compound, space group, functional, magnetic moment per atom [μ_B/atom]
CdSc2S4, Cmcm, r2SCAN meta-GGA, 0.00
RhGa3, Cmcm, r2SCAN meta-GGA, 0.00